Computed values

With r²SCAN, we obtain for In₅Y₃O₁₂ (Ia3̄d) a ΔHf of -2.50 eV per atom.
With r²SCAN, we obtain for V₂NbO₇ (Pa3̄) a ΔHf of -2.66 eV per atom.